Calculated properties

According to PBEsol, monoclinic AsH2PRa2 in #6 (remark: doubtful: two programs disagree under PBEsol) has a highest Γ-point phonon frequency of the simulation cell of 2108 cm-1.

According to r2SCAN, monoclinic CoFe2Ni3Pt6 in #12 (remark: doubtful: the differences between the cells may be largely numerical noise or rounding) has a highest Γ-point phonon frequency of the simulation cell of 245.1 cm-1.

At the r2SCAN+D3(BJ)-ATM level, InAsO4 in C2221 shows a highest Γ-point phonon frequency of the simulation cell of 893.4 cm-1.

According to r2SCAN, orthorhombic Ba3Br5Cl in #38 has a highest Γ-point phonon frequency of the simulation cell of 145.1 cm-1 and a formation energy referenced to the P-62m phases of BaBr2 and BaCl2 of 20.73 meV atom⁻¹.

At the r2SCAN level, AlGaS2Te in Cc shows a highest Γ-point phonon frequency of the simulation cell of 443.7 cm-1 and a formation energy referenced to the I41md phases of Ga2S2Te and Al2S2Te of 0.692 meV atom⁻¹.

According to MACE-MPA-0+D3(BJ) (machine-learned potential), orthorhombic CaO3SSr3 in #38 has a highest Γ-point phonon frequency of the simulation cell of 373.8 cm-1.

According to r2SCAN, monoclinic CdMg2Te3 in #9 has a highest Γ-point phonon frequency of the simulation cell of 263.7 cm-1.

According to r2SCAN+D3(BJ), rhombohedral ClH6IO2 in #160 has a highest Γ-point phonon frequency of the simulation cell of 3023 cm-1 and a formation energy referenced to the R3m phases of H3OI and H3OCl of 6.649 meV atom⁻¹.

At the Hartree-Fock level, Ba3Sr3O2S4 in Cm shows a highest Γ-point phonon frequency of the simulation cell of 347.5 cm-1.

At the HSEsol level, monoclinic GaInSe3 in #9 shows a highest Γ-point phonon frequency of the simulation cell of 286.8 cm-1.

At the HSE06 level, tetragonal Cu2PdPt5 in #139 shows a highest Γ-point phonon frequency of the simulation cell of 235.5 cm-1 and a formation energy referenced to the Pm-3m phases of Pd3Cu and Pt3Cu of -0.291 meV atom⁻¹.

At the rVV10 level, monoclinic Ge3S2SeSnTe in #6 shows a highest Γ-point phonon frequency of the simulation cell of 274.9 cm-1, a formation energy referenced to the Pm phases of SnGe3Se3Te and SnGe3S3Te of 4.855 meV atom⁻¹ and a harmonic average of the effective mass of holes over crystal directions of 0.713 m_0.

At the HSE06 level, BaSrMo2O8 in Pm shows a highest Γ-point phonon frequency of the simulation cell of 957.2 cm-1 and a formation energy referenced to the P21/m phases of BaMoO4 and SrMoO4 of 10.20 meV atom⁻¹.

According to PET-OMAD-S (machine-learned potential), wurtzite gallium arsenide in #186 has a highest Γ-point phonon frequency of the simulation cell of 256.6 cm-1.

At the PBEsol level, NiCN2 in R-3m (-1.5% biaxial strain in the (0001) plane) shows a highest Γ-point phonon frequency of the simulation cell of 1971 cm-1, a maximum local spin moment of 1.130 μB, an elastic strain energy of 2.533 meV atom⁻¹ and a mean biaxial stress (tension positive) of -2.951 GPa.

According to HSE06, monoclinic Pb6SSeTe4 in #12 has a highest Γ-point phonon frequency of the simulation cell of 165.0 cm-1 and a formation energy referenced to the P-3m1 phases of Pb3SeTe2 and Pb3STe2 of 0.956 meV atom⁻¹.